First-principles data

Within LAK on r2SCAN geometries, an H atom (of a hydroxyl; nearest O at 0.980 and 2.02 Å; its O has Ga at 1.85 Å (which has 4 O), Zn at 2.11 Å (5 O)) at interstitial H (charge -1; as a hydroxyl; nearest metals Ga at 2.3 Å, Zn at 2.5 Å, Zn at 2.8 Å, Ga at 2.9 Å and In at 2.9 Å) in a-InGaZnO (In:Ga:Zn = 2:3:1) (remark: such values missed their lab check, which had only other elements; a learned potential made the glass; it may ionize in a larger cell; metals trap two of the electrons, and in HSE06 such forms are almost never as stable as charge +1) is found to have a C_Q(²H) of 0.252 MHz and an asymmetry parameter of the nuclear quadrupole interaction of 0.05. one Co adatom on 0.25 ML C/Rh(111) was studied in r2SCAN+rVV10 (remark: not checked against measurements; the search for paths was incomplete; the slab's magnetism may be an artefact; the added element's arrangement is assumed), where its lowest hopping diffusion barrier equals 1.184 eV. Within DFT (r2SCAN), o-HfO₂ (Pca2₁, polar) with 1.56% of O sites vacant and uncompensated (epitaxially matched to polar-phase (001) at 0% in-plane biaxial strain, oriented to minimize its own energy, Hf₃₂O₆₃ cell) (remark: not checked against measurements) is found to have a minimum pseudocubic lattice parameter of 5.029 angstrom, a second-longest pseudocubic lattice parameter of 5.051 angstrom and a max(a_pc, b_pc, c_pc) of 5.244 angstrom. Within harmonic transition-state theory on RPBE//rev-vdW-DF2, the reaction Al(dmap)(CH3)* → Al(dmap)* + CH3* on Al/Ni-terminated NiAl(110) precovered with 3.2 Al(CH3) per nm² (0.94 nm² cell, dmap: 1-dimethylamino-2-propoxide) is found to have a log10 of the rate constant of the forward reaction in s⁻¹ at 200 °C of 4.6, a log10 of the rate constant of the forward reaction in s⁻¹ at 300 °C of 6.1, a log10 of the rate constant of the forward reaction in s⁻¹ at 400 °C of 7.2 and a log10 of the reverse rate coefficient in s⁻¹ per surface site at 300 °C, for unit coverages of the reacting species of 10.3. The reaction CaBr* + F* + HBr(g) → CaBr2* + HF(g) at a top Ca atom (originally bonded to 7 F) on (111) CaF₂ surface (surface area of 1.52 nm² per cell) was studied in HSE06-D3(BJ)//r2SCAN+rVV10 (remark: not checked against measurements; a state may be metastable), where its energy change on ligand uptake equals -0.33 eV. Within transition-state theory on RPBE with PBEsol's prefactor, a single zirconium adatom at the B-type step edge, with its triangular microfacet, on palladium (111) (remark: the same calculation in r2SCAN+rVV10 missed its lab check on barriers; the search for paths was incomplete; the adatom is metastable, as it's lower once it enters or rearranges the surface; a saddle lies slightly off the traced path; the slab's magnetism may be an artefact) is found to have a single-path rate of adatom descent at the step via the hopping mechanism at 25 °C of 4.5e-09 s⁻¹, a single-path rate of adatom descent at the step via the hopping mechanism at 100 °C of 5.9e-05 s⁻¹, a single-path rate of adatom descent at the step via the hopping mechanism at 250 °C of 2.9 s⁻¹ and a single-path rate of adatom descent at the step via the hopping mechanism at 400 °C of 1200 s⁻¹. the step SiH₄* → SiH₃* + H* on Si-precovered CsCl-type RuSi(110) (Ru/Si termination, 14.4 Si nm⁻²) (in-plane cell area 0.97 nm²) was studied in r2SCAN+rVV10//rev-vdW-DF2 (remark: not checked against measurements; the surface itself rearranges), where its reaction energy E_rxn, non-interacting separate adsorbates equals -0.42 eV. gaseous Hf(OMe)4(PMe3) (name: tetramethoxo(trimethylphosphine)hafnium) was studied in binary-encounter-Bethe (BEB) theory on Hartree-Fock orbitals with an ωB97M-V threshold (remark: not checked against measurements), where its electron-impact TICS at 70 eV equals 32.9 Å², its electron-impact TICS at 100 eV equals 32.6 Å², its electron-impact TICS at 200 eV equals 26.5 Å², its electron-impact TICS at 500 eV equals 15.8 Å² and its electron-impact TICS at 1000 eV equals 9.67 Å². Within RPBE//r2SCAN+rVV10, the removal of one surface atom as Au(g) on initially clean Au(111) after adsorption of 1.1 O atoms per nm² (surface area of 0.87 nm² per cell) (remark: not checked against measurements; an upper bound) is found to have a lowest-energy removal cost among the sites examined, any ligands taken off the surface of 3.04 eV. Within PBEsol on HSE06 geometries, Re on Si's site in α-quartz SiO2 (space group P3221) (charge +1, spin 1, about C2 symmetry, nucleus: Si with 4 O at 1.60 to 1.66 Å, 3.21 Å from the atom with the most spin, mean of 2 alike) is found to have a net unpaired spin inside the atomic Voronoi polyhedron of 0.011 electrons. A Cd_{C} center in AlTi₂C (space group P6₃/mmc, #194) was studied in PBEsol on r2SCAN geometries (remark: not checked against measurements), where its Cd impurity formation energy, referenced to bulk Cd and diamond equals 7.84 eV. An O atom (bonded to 3 Hf at 2.07 to 2.13 Å; 2.3 Å from the defect's centre; 3.7 Å into the monoclinic HfO2(010) from the electrode's outer plane) at an O vacancy (1.7 Å into the monoclinic HfO2(010) from the electrode's outer plane) in a stack of monoclinic HfO2(010) between Mo(110) electrodes with 5.6 more O per nm² was studied in LAK ΔSCF on r2SCAN geometries (remark: atoms' shifts narrowly missed their lab check; one small model of the interface), where its E_B(O 1s, with defect) − E_B(O 1s, same atom without defect) equals 0.15 eV. Within HSE06 on r2SCAN geometries, an In atom (bonded to 6 O; to 5 O without the defect; 2.97 Å from the defect) at an O vacancy (charge +2; the missing O was bonded to 3 In; nearest metals In at 2.1 Å, In at 2.3 Å, In at 2.4 Å, In at 3.0 Å and In at 3.2 Å) in a-InGaZnO (In:Ga:Zn = 5:1:6) (remark: such values missed their lab check, which had only other elements; a learned potential made the glass) is found to have a nuclear quadrupole interaction constant C_Q(¹¹⁵In) of -344 MHz. Within harmonic transition-state theory on optB88-vdW//rev-vdW-DF2, the reaction Hf(CH3O)(MeCp)2(CH3)* → Hf(cyclo[C(CH2)CHCHCHCH])(CH3O)(MeCp)(CH3)* + H* on Si-terminated HfSi(210) (axes b < c < a) (remark: the same calculation in rev-vdW-DF2 missed its lab check on barriers) is found to have a log10 of the rate constant of the forward reaction in s⁻¹ at 200 °C of 3.1, a log10 of the rate constant of the forward reaction in s⁻¹ at 300 °C of 4.7, a log10 of the rate constant of the forward reaction in s⁻¹ at 400 °C of 5.9 and a log10 of the probability of reaction per surface impingement from the gas at 300 °C of -0.1. Within DFT (r2SCAN), an O atom (neighbours Zn at 1.91 Å (which has 4 O), In at 2.09 Å (5 O), In at 2.10 Å (5 O); 1.72 Å from the defect) at an O vacancy (charge +2; the missing O was bonded to 3 In and 1 Zn; nearest metals Zn at 2.4 Å, In at 2.4 Å, In at 2.5 Å, In at 2.7 Å and In at 2.9 Å) in amorphous In-Ga-Zn oxide (In:Ga:Zn = 1:3:6) (remark: such values missed their lab check; a learned potential made the glass; includes a lasting rearrangement of the glass) is found to have a ¹⁷O quadrupolar coupling constant C_Q of 5.04 MHz and an asymmetry parameter of the nuclear quadrupole interaction of 0.17. Within DFT (r2SCAN), vacancy-assisted diffusion of substitutional N on C sites in rock salt TaC (path: the lowest for long-range travel) (remark: not checked against measurements) is found to have a diffusion barrier of 3.68 eV. Within DFT (r2SCAN), interstitial W in V2AlC (space group P63/mmc) (remark: not checked against measurements; it pushes an atom of Al off its site) is found to have an E_sol(W) vs. bulk W of 4.77 eV. A surface O atom (bonded to 2 Ga, and to Si of the adsorbate; 0.1 Å above the adsorbate-free surface's top heavy atom; O-Ga 1.87 to 2.11 Å, O-adsorbate Si 1.64 Å) beside reacted SiH(NMe2)3 (split into C4H12N2Si (on Ga and O), H (on Ga) and C2H6N (on Ga)) on bare β-Ga2O3(010) (coverage 0.73 per nm²) was studied in PBEsol ΔSCF on r2SCAN+rVV10 geometries (remark: its lab check passed, but had no case like this; the surface is metastable, as it has a lower form; other products may be lower), where its O 1s binding energy (referenced to the vacuum level of the adsorbate-free surface, calibrated to one measured line) equals 537.79 eV and its binding energy offset of the oxygen 1s photoemission peak from the substrate's own peak equals 1.36 eV. Within DFT (r2SCAN), an In atom (bonded to 5 O; to 6 O without the defect; 2.55 Å from the defect) at an O vacancy (charge +2; the missing O was bonded to 3 In and 2 Zn; nearest metals In at 2.3 Å, Zn at 2.5 Å, In at 2.5 Å, Zn at 2.5 Å and In at 2.6 Å) in a-InGaZnO (In:Ga:Zn = 4:1:1) (remark: such values missed their lab check, which had only other elements; a learned potential made the glass; includes a lasting rearrangement of the glass) is found to have a nuclear quadrupole interaction constant C_Q(¹¹⁵In) of 213 MHz and an asymmetry parameter of the nuclear quadrupole interaction of 0.85. Within DFT (r2SCAN), Ca/Ti co-substituted wurtzite GaN with cation-site fractions of 16.7% Ca and 16.7% Ti ((0001) layer under equibiaxial strain of +2%, one Ga₃₂Ca₈Ti₈N₄₈ special quasi-random cell, domain-wall-free polarity inversion through the h-BN-like layered structure) (remark: the same calculation in r2SCAN+rVV10 missed its lab check; real films switch at far lower fields) is found to have an intrinsic switching field from the maximum slope of the energy path, forward of 23.8 MV/cm and a backward intrinsic coercive field (maximum-slope estimate from the switching path) of 23.2 MV/cm. Within DFT (r2SCAN), the C_{Si}–C_{Si} pair in 4H-SiC (space group P6₃mc, #186) (lowest-energy structure taken separately for each charge) (remark: the pair may not be bound; not checked against measurements) is found to have a relaxation volume of the defect with charge 0 of -19.2 Å3, a slope of the defect formation energy versus biaxial strain in the (001) plane (tensile positive) for charge state 0 of 501 meV/%, a strain sensitivity of the defect formation energy under [100] uniaxial tensile stress, signed minimum over orientations (q = 0) of 196 meV/% and a dE_f/dε for uniaxial stress ∥ [100] (ε > 0 in tension, q = 0, max. over orientations) of 210 meV/%. The C_{N}–Si_{B} pair in hexagonal BN (at the measured lattice, charge +1, spin 1/2, about Cs symmetry, nucleus: C with 2 B at 1.51 Å and 1 Si at 1.74 Å, part of the defect and with the most spin) was studied in hybrid DFT (HSE06), where its isotropic ¹³C hyperfine coupling constant equals 39.9 MHz, its anisotropic ¹³C HFC A_aniso (A∥ = A_iso + 2A_aniso) equals 59.6 MHz, its net unpaired spin inside the atomic Voronoi polyhedron equals 0.656 electrons, its spin-up minus spin-down s occupation in the atom's PAW sphere equals 0.017 electrons and its p-projected spin magnetization within the atom's PAW sphere equals 0.332 electrons. Within r2SCAN on HSE06 geometries, the F_{O}–V_{O} pair in cubic Y₂O₃ (charge 0, spin 1/2, about C1 symmetry, nucleus: F with 4 Y at 2.33 to 2.58 Å, part of the defect, 2.58 Å from the atom with the most spin) (remark: in a test radical the isotropic part was over 25% off the all-electron value) is found to have an isotropic ¹⁹F hyperfine coupling constant of 101 MHz and an anisotropic ¹⁹F hyperfine constant b (A∥ = a + 2b) of 12.4 MHz. the reaction Hf(HCl)(NH2)Cp2Cl* → Hf(NH2)Cp2Cl* + HCl* on Hf/N-terminated HfN(100) was studied in harmonic transition-state theory on RPBE//rev-vdW-DF2 (remark: an adsorbate's ring lies on the surface, and has nearly left its metal; only an estimate, as no saddle converged; a reactant or product has no intact minimum; further bonds break past the saddle), where its log10 of the rate constant of the forward reaction in s⁻¹ at 200 °C equals 13.0, its log10 of the rate constant of the forward reaction in s⁻¹ at 300 °C equals 13.1 and its log10 of the rate constant of the forward reaction in s⁻¹ at 400 °C equals 13.0. Within optB86b-vdW on r2SCAN geometries, an Os_{Nb} center in NbC (space group Fm3̄m, #225) (remark: not checked against measurements) is found to have a solution energy of Os relative to bulk Os and bulk Nb of 3.75 eV. Dissolved Fe in Nb4N3 (space group I4/mmm) (rich limits set by the pure elements or spontaneous vacancies, ignoring other compounds) was studied in DFT (r2SCAN) (remark: this method missed its lab check), where its Nb-rich equilibrium activation enthalpy of diffusion via V_Nb, with its most stable site as the zero of energy equals 4.97 eV and its equilibrium E_a for Nb-vacancy-assisted diffusion from the ground-state site, N-rich equals 3.34 eV. The removal of one surface atom as TiCl4(g) on anatase-phase TiO₂(001) slab, bare at the start, after O → 2 Cl replacement at 5.5 O sites per nm² (surface area of 1.28 nm² per cell) was studied in RPBE//r2SCAN+rVV10 (remark: not checked against measurements; a rebuilt layer, which a real surface needn't reach; an upper bound; the starting surface has a lower form), where its lowest-energy removal cost among the sites examined, any ligands taken off the surface equals -1.44 eV. A free-standing 0.82 nm diameter [10-10] nanowire of TaSi2 (space group P6222) (30 atoms per repeat, as Ta10Si20, 300 K, current along the wire) was studied in PBEsol + non-self-consistent spin-orbit coupling on rescaled r2SCAN geometries (remark: not checked against measurements), where its ballistic conductance G_b equals 2.32 G₀, its specific ballistic conductance G_b/A equals 0.345 ×10¹⁵ S/m², its bulk-normalized ballistic conductance per area equals 0.962 and its conductivity relative to bulk at the same constant relaxation time equals 0.743. dissociation of adsorbed SiH₃CH₃ into adsorbed CH₃ and SiH₃ on the Si-terminated (112) surface of tetragonal WSi₂ carrying 18.5 W atoms per nm² (in-plane cell area 1.24 nm²) was studied in harmonic transition-state theory on RPBE//rev-vdW-DF2 (remark: the layer is metastable; only an estimate, as no saddle converged; further bonds break past the saddle), where its log10 of the probability of reaction per surface impingement from the gas at 300 °C equals 0.0. the elementary step RhCl₂* → RhCl* + Cl* on RhAl(110) (Al/Rh termination, Al(CH₃) precoverage 6.9 nm⁻²) (in-plane cell area 1.01 nm²) was studied in optB88-vdW//rev-vdW-DF2 (remark: this method puts whole depositions too far uphill; an adsorbed state may be short-lived; only a state on top of the layer, and a chemisorbed one may have been missed; the layer rearranges into a higher form than its reference, and a lower one may exist), where its reaction energy E_rxn, non-interacting separate adsorbates equals -4.76 eV. Vacancy-mediated K diffusion in W (space group Im3̄m, #229) (replacing tungsten, with a tungsten-site vacancy as its partner) was studied in PBEsol on r2SCAN geometries (remark: the same calculation in r2SCAN missed its lab check on differences between solutes), where its Q with thermal equilibrium vacancies equals 4.63 eV and its activation energy of diffusion at a fixed vacancy concentration equals 1.22 eV. The Ti_{Zr}–Oᵢ pair in monoclinic ZrO₂ (charge -1, spin 1/2, about C1 symmetry, nucleus: Zr with 7 O at 2.06 to 2.28 Å, 3.2 Å from the atom with the most spin) was studied in r2SCAN on HSE06 geometries (remark: this charge is never the stable one; the isotropic part is numerically unsure by about 3 MHz; the isotropic part lacks core polarization; in a test radical the isotropic part was over 25% off the all-electron value), where its ⁹¹Zr isotropic hyperfine coupling constant equals 6.36 MHz.